First-principles data

Within DFT-HSE06, TiVP (P-62m) is found to have a calculated Eg of 0.00 eV. KLaHf2O6 (P4/mmm) was studied in DFT-HSE06, where its calculated Eg equals 4.98 eV. Pt5InP (P4/mmm) was studied in DFT (LDA), where its calculated Eg equals 0.00 eV. Within optB88-vdW, LaYPt2 (Amm2) is found to have a calculated Eg of 0.00 eV. Within DFT-HSE06, AuBiF4 (I41/amd) is found to have a calculated Eg of 3.53 eV. Ca4MgTe2S3 (Imm2) was studied in HISS, where its calculated Eg equals 2.94 eV. Al3NP2 (P3m1) (-2% isotropic strain within the (0001) plane) was studied in B3PW91, where its calculated Eg equals 1.19 eV. SrMgAl4 (P6/mmm) (-1% uniaxial strain along [11-20]) was studied in SCAN, where its calculated Eg equals 0.00 eV. Within DFT-HSE06, Sr2Bi2O7 (Imma) (under uniaxial strain of -2.4% in the [001] direction) is found to have a calculated Eg of 1.81 eV. Within DSH+SOC, Tl2PdCl3Br (Amm2) (under uniaxial strain of +1.6% in the [001] direction, other dimensions fixed) is found to have a calculated Eg of 3.37 eV. PdCu2Sn4 (R-3m) was studied in DFT-r2SCAN, where its calculated Eg equals 0.00 eV. Within DFT (LDA), InGa2BN4 (Pm) is found to have a calculated Eg of 1.11 eV.